rigid-ion Morse (force field) predicts that MgCaO2 (Pmmn) has a Voigt–Reuss–Hill shear modulus of 72.68 GPa, a VRH Young's modulus of 185.2 GPa, a ν_VRH of 0.274, a speed of sound (longitudinal, polycrystalline) of 8.242 km s⁻¹, a transverse sound velocity v_t of the polycrystalline aggregate of 4.599 km s⁻¹ and a Debye temperature from elastic wave velocities of 672.6 K.
DFT-PBEsol gives BaAl4O7 (C2/c) a Voigt–Reuss–Hill shear modulus of 46.87 GPa, a VRH Young's modulus of 122.4 GPa and a ν_VRH of 0.305.
PET-OMAD-S (machine-learned potential) gives Sc4AsTeSe3 (Cm) a Voigt–Reuss–Hill shear modulus of 40.35 GPa, a VRH Young's modulus of 99.02 GPa, a maximum zone-centre phonon frequency ω_max of the modelled cell of 269.3 cm-1, a ΔE_mix vs. I4/m Sc4AsSe4 and I4/m Sc4AsTe4 of 19.33 meV/atom, a ν_VRH of 0.227 and a speed of sound (longitudinal, polycrystalline) of 4.755 km s⁻¹.
MACE-MPA-0 (machine-learned potential) gives Cs2NiH4 (I4/mmm) a Voigt–Reuss–Hill shear modulus of 5.59 GPa, a VRH Young's modulus of 15.16 GPa, an elastic tensor component C11 of 23.65 GPa, an elastic tensor component C12 of 13.79 GPa, an elastic tensor component C13 of 13.84 GPa and an elastic tensor component C33 of 29.45 GPa.
PET-MAD-S 1.6 (machine-learned potential) predicts that Ca2LaGa6 (P6/mmm) has a Voigt–Reuss–Hill shear modulus of 33.16 GPa, a VRH Young's modulus of 82.94 GPa, an elastic tensor component C11 of 123.2 GPa, an elastic tensor component C12 of 32.66 GPa, an elastic tensor component C13 of 34.38 GPa and an elastic tensor component C33 of 67.99 GPa.
DFT-PBEsol predicts that LaCN2F (P21/m) has a Voigt–Reuss–Hill shear modulus of 39.51 GPa, a VRH Young's modulus of 103.9 GPa, a ν_VRH of 0.314, a speed of sound (longitudinal, polycrystalline) of 5.399 km s⁻¹, a transverse sound velocity v_t of the polycrystalline aggregate of 2.810 km s⁻¹ and a Debye temperature from elastic wave velocities of 396.8 K.
Stillinger-Weber (force field) gives Zn3Cd3S4Se2 (P1) a Voigt–Reuss–Hill shear modulus of 35.84 GPa, a VRH Young's modulus of 91.88 GPa, a maximum zone-centre phonon frequency ω_max of the modelled cell of 429.8 cm-1, a ν_VRH of 0.282, a speed of sound (longitudinal, polycrystalline) of 4.911 km s⁻¹ and a transverse sound velocity v_t of the polycrystalline aggregate of 2.707 km s⁻¹.
SevenNet-l3i5+D3(BJ) (machine-learned potential) gives BeSiSb2 (I-42d) a Voigt–Reuss–Hill shear modulus of 28.82 GPa, a VRH Young's modulus of 77.01 GPa, an elastic tensor component C11 of 102.8 GPa, an elastic tensor component C12 of 66.98 GPa, an elastic tensor component C13 of 65.50 GPa and an elastic tensor component C33 of 103.7 GPa.
PET-MAD-S 1.6 (machine-learned potential) gives BaRa3Te4 (Pm-3m) a Voigt–Reuss–Hill shear modulus of 13.32 GPa, a VRH Young's modulus of 33.84 GPa, a maximum zone-centre phonon frequency ω_max of the modelled cell of 85.47 cm-1, a ΔE_mix vs. Fm-3m RaTe and Fm-3m BaTe of -11.32 meV/atom, a ν_VRH of 0.270 and a speed of sound (longitudinal, polycrystalline) of 2.689 km s⁻¹.
DFT-PBEsol predicts that AlSb (F-43m) has a Voigt–Reuss–Hill shear modulus of 28.76 GPa, a VRH Young's modulus of 73.25 GPa, an elastic tensor component C11 of 80.46 GPa, an elastic tensor component C12 of 40.57 GPa, an elastic tensor component C44 of 36.76 GPa and a maximum zone-centre phonon frequency ω_max of the modelled cell of 335.8 cm-1. In the lab, AlSb (F-43m) shows a shear modulus of 31.1 GPa (zincblende, isotropic polycrystal average), a Young's modulus of 83 GPa (polycrystal, 298 K), a C11 of 89.4 GPa (ZnS type, single crystal, adiabatic), a C12 of 44.3 GPa (300 K) and a C44 of 41.5 GPa (300 K).
rev-vdW-DF2 gives ZrHf2Se6 (P-31m) a Voigt–Reuss–Hill shear modulus of 24.77 GPa, a VRH Young's modulus of 59.96 GPa, an elastic tensor component C11 of 115.2 GPa, an elastic tensor component C12 of 23.36 GPa, an elastic tensor component C13 of 8.85 GPa and an elastic tensor component C33 of 40.65 GPa.
vdW-DF2 predicts that ZnSiO3 (R3m) has a Voigt–Reuss–Hill shear modulus of 51.36 GPa, a VRH Young's modulus of 139.8 GPa, an elastic tensor component C11 of 213.7 GPa and an elastic tensor component C12 of 162.5 GPa.
PET-MAD-S 1.6 (machine-learned potential) gives In4Sn5 (C2/m) (remark: doubtful: it relaxed to a cell whose proportions differ from the given one's by over 8%) a Voigt–Reuss–Hill shear modulus of 5.26 GPa, a VRH Young's modulus of 15.19 GPa, a ν_VRH of 0.443, a speed of sound (longitudinal, polycrystalline) of 2.668 km s⁻¹, a transverse sound velocity v_t of the polycrystalline aggregate of 0.851 km s⁻¹ and a Debye temperature from elastic wave velocities of 96.49 K.
Stillinger-Weber (force field) predicts that Zn3HgSe4 (Cm) has a Voigt–Reuss–Hill shear modulus of 27.29 GPa, a VRH Young's modulus of 72.09 GPa, a maximum zone-centre phonon frequency ω_max of the modelled cell of 327.2 cm-1, a ΔE_mix vs. P63mc ZnSe and P63mc HgSe of 12.53 meV/atom, a ν_VRH of 0.321 and a speed of sound (longitudinal, polycrystalline) of 4.097 km s⁻¹.
PET-OMat-S (machine-learned potential) gives MgAg2TeSe4 (Imma) a Voigt–Reuss–Hill shear modulus of 17.69 GPa, a VRH Young's modulus of 48.30 GPa, a ν_VRH of 0.365, a speed of sound (longitudinal, polycrystalline) of 3.659 km s⁻¹, a transverse sound velocity v_t of the polycrystalline aggregate of 1.687 km s⁻¹ and a Debye temperature from elastic wave velocities of 199.5 K.
EAM (force field) gives Ta4W5Mo (P4/mmm) a Voigt–Reuss–Hill shear modulus of 110.0 GPa, a VRH Young's modulus of 288.0 GPa, an elastic tensor component C11 of 373.9 GPa, an elastic tensor component C12 of 188.2 GPa, an elastic tensor component C13 of 188.7 GPa and an elastic tensor component C33 of 377.9 GPa.
SevenNet-l3i5 (machine-learned potential) predicts that In6P5As (C2) has a Voigt–Reuss–Hill shear modulus of 33.10 GPa, a VRH Young's modulus of 83.79 GPa, a ν_VRH of 0.266, a H_V (empirical estimate) of 4.998 GPa, a speed of sound (longitudinal, polycrystalline) of 4.689 km s⁻¹ and a transverse sound velocity v_t of the polycrystalline aggregate of 2.649 km s⁻¹.
MACE-MPA-0 (machine-learned potential) predicts that TaMoRuCo2Rh3 (Pm) has a Voigt–Reuss–Hill shear modulus of 125.3 GPa, a VRH Young's modulus of 326.2 GPa, a maximum zone-centre phonon frequency ω_max of the modelled cell of 238.5 cm-1, a ΔE_mix vs. Amm2 TaMoRuCo5 and Amm2 TaMoRuRh5 of 17.75 meV/atom, a ν_VRH of 0.302 and a speed of sound (longitudinal, polycrystalline) of 6.035 km s⁻¹.
PET-OMat-S (machine-learned potential) predicts that Fe3PtNi3 (I4mm) (remark: doubtful: it relaxed to a cell whose proportions differ from the given one's by over 8%) has a Voigt–Reuss–Hill shear modulus of 63.55 GPa, a VRH Young's modulus of 170.4 GPa, an elastic tensor component C11 of 309.1 GPa, an elastic tensor component C12 of 73.75 GPa, an elastic tensor component C13 of 152.7 GPa and an elastic tensor component C33 of 229.3 GPa.
PET-OMAD-S+D3(BJ) (machine-learned potential) predicts that In6Al2Sb5PAs2 (Imm2) has a Voigt–Reuss–Hill shear modulus of 21.75 GPa, a VRH Young's modulus of 57.37 GPa, a maximum zone-centre phonon frequency ω_max of the modelled cell of 365.2 cm-1, a ΔE_mix vs. Amm2 In3AlP3As and Amm2 In3AlSb3As of 13.17 meV/atom, a ν_VRH of 0.319 and a H_V (empirical estimate) of 3.284 GPa.
MACE-MPA-0 (machine-learned potential) predicts that Hf2NiCu3Al2 (P3m1) has a Voigt–Reuss–Hill shear modulus of 69.45 GPa, a VRH Young's modulus of 179.3 GPa, an elastic tensor component C11 of 236.3 GPa, an elastic tensor component C12 of 102.4 GPa, an elastic tensor component C13 of 87.63 GPa and an elastic tensor component C33 of 257.6 GPa.
PET-OMat-S (machine-learned potential) gives Y3Sc2AlN6 (C2/m) a Voigt–Reuss–Hill shear modulus of 109.3 GPa, a VRH Young's modulus of 269.7 GPa, a ν_VRH of 0.234, a speed of sound (longitudinal, polycrystalline) of 7.851 km s⁻¹, a transverse sound velocity v_t of the polycrystalline aggregate of 4.626 km s⁻¹ and a Debye temperature from elastic wave velocities of 654.6 K.
SevenNet-0 (machine-learned potential) predicts that Ca4YSe5 (I4/m) has a Voigt–Reuss–Hill shear modulus of 26.50 GPa, a VRH Young's modulus of 68.15 GPa, an elastic tensor component C11 of 99.70 GPa, an elastic tensor component C12 of 32.55 GPa, an elastic tensor component C13 of 25.36 GPa and an elastic tensor component C33 of 111.5 GPa.
PET-OMAD-S (machine-learned potential) gives TiPdZnAl (F-43m) a Voigt–Reuss–Hill shear modulus of 38.71 GPa, a VRH Young's modulus of 106.1 GPa, an elastic tensor component C11 of 150.3 GPa, an elastic tensor component C12 of 128.9 GPa, an elastic tensor component C44 of 84.53 GPa and a ν_VRH of 0.370.